Calculated properties

KAgZn3S2O2 (Cm) / r²SCAN (remark: doubtful: the cell and its end members may not have kept one structure) / ΔH_mix relative to KAgZn3O4 (Cm) and KAgZn3S4 (Cm): 67.90 meV per atom